First-principles data

When LaIn2Ga (P4/mmm, #123) is calculated with r2SCAN, the bare intraband plasma frequency ħω_p is 5.86 eV, the smallest eigenvalue of the unscreened plasma frequency tensor is 5.44 eV, the lowest plasmon energy is 12.27 eV, the −ε1/ε2 at 633 nm is 0.81, the solar absorptance αs (opaque) is 28 % and the visible light transmission (VLT) through a 10 nm film is 20 %.
We ran r2SCAN on Sr2Au2Sn3 (Cmcm, #63) and found that its bare intraband plasma frequency ħω_p is 3.53 eV, its smallest eigenvalue of the unscreened plasma frequency tensor is 2.76 eV, its lowest plasmon energy is 11.62 eV, its solar absorptance αs (opaque) is 47 %, its visible light transmission (VLT) through a 10 nm film is 23 % and its spectral width of the hyperbolic regime is 0.00 eV.
We ran r2SCAN on YMgPtAu (F-43m, #216) and found that its bare intraband plasma frequency ħω_p is 6.96 eV, its lowest plasmon energy is 12.11 eV, its −ε1/ε2 at 633 nm is 1.9, its solar absorptance αs (opaque) is 25 %, its visible light transmission (VLT) through a 10 nm film is 52 % and its average imaginary part of the interband relative permittivity (800–2500 nm) is 24.
We ran r2SCAN on BaHf2N3 (Immm, #71) and found that its bare intraband plasma frequency ħω_p is 3.17 eV, its smallest eigenvalue of the unscreened plasma frequency tensor is 2.69 eV, its lowest plasmon energy is 13.22 eV, its solar absorptance αs (opaque) is 69 %, its visible light transmission (VLT) through a 10 nm film is 70 % and its spectral width of the hyperbolic regime is 0.00 eV.
We ran r2SCAN on Ca3InGa2 (P4/mmm, #123) and found that its bare intraband plasma frequency ħω_p is 6.25 eV, its lowest plasmon energy is 11.28 eV, its −ε1/ε2 at 633 nm is 0.99, its solar absorptance αs (opaque) is 31 %, its visible light transmission (VLT) through a 10 nm film is 41 % and its spectral width of the hyperbolic regime is 0.00 eV.
When Ir2TiSn (I4/mmm, #139) is calculated with r2SCAN, the bare intraband plasma frequency ħω_p is 2.83 eV, the smallest eigenvalue of the unscreened plasma frequency tensor is 1.91 eV, the lowest plasmon energy is 15.22 eV, the solar absorptance αs (opaque) is 47 %, the visible light transmission (VLT) through a 10 nm film is 17 % and the spectral width of the hyperbolic regime is 0.00 eV.
We ran r2SCAN on Ba3Au3Zn2 (Cmcm, #63) and found that its bare intraband plasma frequency ħω_p is 2.55 eV, its smallest eigenvalue of the unscreened plasma frequency tensor is 2.25 eV, its lowest plasmon energy is 7.42 eV, its −ε1/ε2 at 633 nm is 0.66, its solar absorptance αs (opaque) is 39 % and its visible light transmission (VLT) through a 10 nm film is 40 %.
When HfZrCu4Al2 (P-6m2) is calculated with r2SCAN, the bare intraband plasma frequency ħω_p is 3.76 eV, the smallest eigenvalue of the unscreened plasma frequency tensor is 3.66 eV, the lowest plasmon energy is 14.77 eV, the solar absorptance αs (opaque) is 49 %, the visible light transmission (VLT) through a 10 nm film is 21 % and the spectral width of the hyperbolic regime is 0.00 eV.
We ran r2SCAN on Sc3RuGa3Ge2 (P-62m, #189) and found that its bare intraband plasma frequency ħω_p is 2.23 eV, its smallest eigenvalue of the unscreened plasma frequency tensor is 2.01 eV, its lowest plasmon energy is 15.89 eV, its solar absorptance αs (opaque) is 50 %, its visible light transmission (VLT) through a 10 nm film is 21 % and its spectral width of the hyperbolic regime is 0.00 eV.
When Mg5In2Ga5 (C2/m, #12) is calculated with r2SCAN, the bare intraband plasma frequency ħω_p is 6.94 eV, the smallest eigenvalue of the unscreened plasma frequency tensor is 6.10 eV, the lowest plasmon energy is 12.59 eV, the −ε1/ε2 at 633 nm is 1.1, the solar absorptance αs (opaque) is 16 % and the visible light transmission (VLT) through a 10 nm film is 11 %.
When SrHf3As4 (P63/mmc, #194) is calculated with r2SCAN, the bare intraband plasma frequency ħω_p is 3.25 eV, the smallest eigenvalue of the unscreened plasma frequency tensor is 2.47 eV, the lowest plasmon energy is 17.61 eV, the solar absorptance αs (opaque) is 54 %, the visible light transmission (VLT) through a 10 nm film is 35 % and the spectral width of the hyperbolic regime is 0.21 eV.
We ran r2SCAN on RuRhZnSi (F-43m) and found that its bare intraband plasma frequency ħω_p is 6.33 eV, its lowest plasmon energy is 20.16 eV, its solar absorptance αs (opaque) is 44 %, its visible light transmission (VLT) through a 10 nm film is 30 % and its average imaginary part of the interband relative permittivity (800–2500 nm) is 12.
We ran r2SCAN+rVV10 on Sc3Sb2Te (Immm, #71) and found that its bare intraband plasma frequency ħω_p is 3.72 eV, its smallest eigenvalue of the unscreened plasma frequency tensor is 3.64 eV, its lowest plasmon energy is 16.09 eV, its solar absorptance αs (opaque) is 60 %, its visible light transmission (VLT) through a 10 nm film is 36 % and its spectral width of the hyperbolic regime is 0.00 eV.
When Y3NiRh2In3 (P-62m, #189) is calculated with r2SCAN, the bare intraband plasma frequency ħω_p is 3.67 eV, the smallest eigenvalue of the unscreened plasma frequency tensor is 2.80 eV, the lowest plasmon energy is 13.17 eV, the solar absorptance αs (opaque) is 40 %, the visible light transmission (VLT) through a 10 nm film is 24 % and the spectral width of the hyperbolic regime is 0.00 eV.
When Ba6Bi2NS (Fm-3m, #225) is calculated with r2SCAN+rVV10, the bare intraband plasma frequency ħω_p is 2.36 eV, the lowest plasmon energy is 1.06 eV, the transparency window width above the plasmon energy is 0.60 eV, the solar absorptance αs (opaque) is 67 %, the visible light transmission (VLT) through a 10 nm film is 45 % and the average imaginary part of the interband relative permittivity (800–2500 nm) is 3.6.
We ran r2SCAN on Mn2FeSi (F-43m, #216) and found that its bare intraband plasma frequency ħω_p is 1.69 eV, its lowest plasmon energy is 20.49 eV, its solar absorptance αs (opaque) is 46 %, its visible light transmission (VLT) through a 10 nm film is 16 % and its average imaginary part of the interband relative permittivity (800–2500 nm) is 26.
We ran r2SCAN on Hf6PtBi2 (P-62m, #189) and found that its bare intraband plasma frequency ħω_p is 3.40 eV, its smallest eigenvalue of the unscreened plasma frequency tensor is 1.56 eV, its lowest plasmon energy is 17.71 eV, its −ε1/ε2 at 633 nm is 0.01, its solar absorptance αs (opaque) is 44 % and its visible light transmission (VLT) through a 10 nm film is 23 %.
We ran r2SCAN on Er3Ni7B2 (P63/mmc) and found that its bare intraband plasma frequency ħω_p is 2.77 eV, its smallest eigenvalue of the unscreened plasma frequency tensor is 2.45 eV, its lowest plasmon energy is 10.94 eV, its −ε1/ε2 at 633 nm is 0.20, its solar absorptance αs (opaque) is 40 % and its visible light transmission (VLT) through a 10 nm film is 23 %.
When ordered Sr0.5Ca2.5Cd2 (P4/mmm, #123) is calculated with r2SCAN, the bare intraband plasma frequency ħω_p is 4.66 eV, the smallest eigenvalue of the unscreened plasma frequency tensor is 3.98 eV, the lowest plasmon energy is 8.57 eV, the −ε1/ε2 at 633 nm is 0.92, the solar absorptance αs (opaque) is 31 % and the visible light transmission (VLT) through a 10 nm film is 50 %.
When BaIn (I4/mmm) is calculated with r2SCAN, the bare intraband plasma frequency ħω_p is 2.77 eV, the smallest eigenvalue of the unscreened plasma frequency tensor is 2.01 eV, the lowest plasmon energy is 9.42 eV, the −ε1/ε2 at 633 nm is 0.36, the solar absorptance αs (opaque) is 47 % and the visible light transmission (VLT) through a 10 nm film is 39 %.
We ran r2SCAN on Zr3Cu6Ga5 (Immm, #71) and found that its bare intraband plasma frequency ħω_p is 3.28 eV, its smallest eigenvalue of the unscreened plasma frequency tensor is 2.49 eV, its lowest plasmon energy is 15.07 eV, its −ε1/ε2 at 633 nm is 0.01, its solar absorptance αs (opaque) is 43 % and its visible light transmission (VLT) through a 10 nm film is 27 %.
We ran r2SCAN on Mg2Ir3PdSn4 (P-4m2, #115) and found that its bare intraband plasma frequency ħω_p is 3.69 eV, its smallest eigenvalue of the unscreened plasma frequency tensor is 3.21 eV, its lowest plasmon energy is 15.04 eV, its −ε1/ε2 at 633 nm is 0.22, its solar absorptance αs (opaque) is 40 % and its visible light transmission (VLT) through a 10 nm film is 24 %.
When MnCoGe (P-62m) is calculated with r2SCAN, the bare intraband plasma frequency ħω_p is 3.22 eV, the smallest eigenvalue of the unscreened plasma frequency tensor is 3.01 eV, the lowest plasmon energy is 18.93 eV, the solar absorptance αs (opaque) is 46 %, the visible light transmission (VLT) through a 10 nm film is 18 % and the spectral width of the hyperbolic regime is 0.00 eV.
We ran r2SCAN on YMg4Rh5 (P4/mmm, #123) and found that its bare intraband plasma frequency ħω_p is 5.76 eV, its smallest eigenvalue of the unscreened plasma frequency tensor is 4.82 eV, its lowest plasmon energy is 14.09 eV, its −ε1/ε2 at 633 nm is 0.47, its solar absorptance αs (opaque) is 35 % and its visible light transmission (VLT) through a 10 nm film is 34 %.